{"compound": "GaInLiCl5", "space_group": "C2/c", "method": "r²SCAN+rVV10", "quadrupole coupling size (In) [MHz]": 170, "highest NQR line (In) [MHz]": 28.2, "field gradient Vzz (Ga) [×10²¹ V/m²]": -2.72, "field gradient's asymmetry (Ga)": 0.40, "quadrupole coupling size (Ga) [MHz]": 11.2, "highest NQR line (Ga) [MHz]": 5.76}